DFT results

| formula | symmetry | system | functional | remark | result |
|---|---|---|---|---|---|
| Mg$_{2}$TiGeO$_{6}$ | R3 | - | MACE-MPA-0 (machine-learned potential) | - | shear modulus (Hill average) 82.33 GPa; Young's modulus (Hill average) 210.4 GPa; highest zone-centre vibration of the computed cell 684.3 cm⁻¹; energy of mixing from MgTiO3 and MgGeO3 in the R-3 structure 27.67 meV/atom; Poisson's ratio (Hill average) 0.278; longitudinal speed of sound in a polycrystal 7.932 km/s |
| Tl$_{3}$Cl$_{2}$I | P$\bar{6}$m2 | - | PBE | - | bulk modulus 17 GPa |
| titanium tin sulfide (TiSnS$_{4}$) | P2/m | - | PBE+D3(BJ) | - | volume 20.5 Å³/atom |
| gallium indium oxide (GaInO$_{3}$) | Cm | - | PBE | - | mean distance from In to its 4 nearest neighbours 2.114 Å |
| cobalt nickel sulfide (CoNi$_{2}$S$_{4}$) | I4$_{1}$/amd | Fe on the Co site (FeCo), substitution level 1/4 | LAK | doubtful: it includes the strain energy of another functional's geometry | substitution energy 0.55 eV |
| gallium aluminum arsenide (Ga$_{2}$AlAs$_{3}$) | P3m1 | neutral Ga vacancy (VGa) (site 1 of 2), 24-site supercell, all Δμ = 0 relative to the elemental phases | MACE-MPA-0 (machine-learned potential) | - | formation energy 2.63 eV |
| titanium tin selenide (TiSn$_{3}$Se$_{8}$) | C2/m | Sb on the Se site (SbSe) (site 3 of 4), doped with 12.5% antimony | LDA | - | density of states within about 0.4 eV of the Fermi level 0.326 states/eV per atom |
| HfSSe | C2/m | 2D form, 3 layers thick | HSE06@PBE | - | ionization potential 6.31 eV |
| B$_{3}$Al$_{2}$As$_{5}$(100) surface | C2 | 16.5 Å thick | PBEsol | - | electron affinity 3.71 eV |
| SnGe$_{4}$Si(100) surface | Imm2 | slab thickness 4.1 Å, H-passivated | PBE | doubtful: it includes the strain energy of another functional's geometry | surface energy relative to the bulk and H2 molecules 0.314 J/m² |
| CoAg2Sn2 | P-6m2 | (11-20) surface, 8.8 Å film | r2SCAN+rVV10 | doubtful: it includes the strain energy of another functional's geometry | surface energy 1.17 J/m2 |
| RhCo3Ni4Al8 | P4/mmm | Cd substituting for Al (site 1 of 4), 12.5% Cd | PBEsol | - | density of states within about 0.4 eV of the Fermi level 0.510 states/eV per atom |